Calculated properties

[HSE06] MgTa2O4 (Pnnm): atomic volume = 11 A^3/atom
[LDA] AgHg3 (P-6m2): ΔEf = 0.0 eV atom⁻¹